Computed values

When melt-quenched amorphous Co$_{41}$B$_{24}$P$_{20}$Fe$_{15}$ is calculated with r2SCAN (remark: a learned potential made the glass; this method failed its lab check), the phonon thermal conductivity at 300 K is 0.78 W/m-K.

We ran r2SCAN+rVV10 on melt-quenched amorphous Ta$_2$O$_5$-MgO-HfO$_2$ (molar ratio 41.8:42.6:15.6) (remark: a learned potential made the glass) and found that its mass density (ρ) is 7.244 g/cm³, its elastic modulus is 106.078 GPa, its cation coordination number (mean) is 5.680, its mean nearest-neighbour bond distance is 2.012 Å and its formation energy E$_f$ is -3.113 eV atom⁻¹.

When melt-quenched amorphous Si$_{0.7}$Zr$_{0.21}$B$_{0.09}$O$_{1.52}$N$_{0.29}$ is calculated with r2SCAN+rVV10 (remark: a learned potential made the glass; this method failed its lab check; its conductivities tend to be low), the κ$_{AF}$ at 300 K is 0.775 W/m-K and the heat diffusivity at 300 K is 0.413 mm²/s.

When melt-quenched amorphous ZrO$_2$/TiO$_2$-doped SiO$_2$ (12 mol% ZrO$_2$ and 11 mol% TiO$_2$) is calculated with r2SCAN (remark: a learned potential made the glass), the static k value is 5.399.